DFT results

Cs2RbInP2 (Ibam), P vacancy
functional: r2SCAN+rVV10 with HSE06 band edges
emission width at 300 K (hole capture at charge 0): 0.26 eV

K2NiF4-type Ca2GeO4 (I4/mmm), interstitial Ge
functional: r2SCAN with HSE06 band edges
emission width at 300 K (hole capture at charge -1): 0.70 eV

La2GaN3 (C2/c), Ga_{N} center, 4e Wyckoff site, (x, y, z) = (0, 0.99, 0.25)
functional: r2SCAN with HSE06 band edges
remark: further charges may be stable
emission width at 300 K (hole capture at charge +1): 0.42 eV

Zn8Se7S (F-43m), S_{i} center
functional: HSE
emission width at 300 K (electron capture at charge +1): 0.38 eV

α-Al2O3 (R-3c), Ru_{i} center
functional: r2SCAN with HSE06 band edges
remark: further charges may be stable
emission width at 300 K (hole capture at charge +1): 0.90 eV

K2AgSb3O9 (Pn-3), V_{Ag} center
functional: r2SCAN with HSE06 band edges
remark: further charges may be stable
emission width at 300 K (electron capture at charge 0): 0.60 eV

marcasite FeTe2 (Pnnm), V_{Te} center
functional: r2SCAN with HSE06 band edges
remark: further charges may be stable
emission width at 300 K (hole capture at charge -2): 0.19 eV

La3CuSiSe7 (P63), Si_{Cu} center
functional: r2SCAN+rVV10 with HSE06 band edges
remark: further charges may be stable
emission width at 300 K (electron capture at charge +2): 0.29 eV

CaIn2F8 (C2/m), F vacancy, site 4i at 0.19 0 0.81
functional: r2SCAN with HSE06 band edges
emission width at 300 K (hole capture at charge 0): 0.84 eV

Mg3SeS2 (Immm), vanadium atom occupying a Mg lattice site, 4i site at (0, 0, 0.33)
functional: r2SCAN with HSE06 band edges
emission width at 300 K (electron capture at charge +1): 0.40 eV

chalcopyrite InAlAs2 (I-42d), As on In's site
functional: r2SCAN+rVV10 with HSE06 band edges
emission width at 300 K (electron capture at charge +1): 0.24 eV

Ag2InGaS4 (I-4), Cr_{Ga} center
functional: r2SCAN with HSE06 band edges
remark: further charges may be stable
emission width at 300 K (electron capture at charge +1): 0.34 eV

KCuS (Pnma), Mn on Cu's site
functional: r2SCAN+rVV10 with HSE06 band edges
emission width at 300 K (electron capture at charge +1): 0.30 eV

MgAl2TiO6 (R3), V_{Mg} center
functional: r2SCAN with HSE06 band edges
emission width at 300 K (electron capture at charge -1): 0.78 eV

wurtzite ZnO (P63mc), Rh on Zn's site
functional: DD-RSH-CAM
emission width at 300 K (electron capture at charge +1): 0.77 eV

rock-salt RbH (Fm-3m), H vacancy
functional: r2SCAN+rVV10 with HSE06 band edges
emission width at 300 K (hole capture at charge 0): 0.54 eV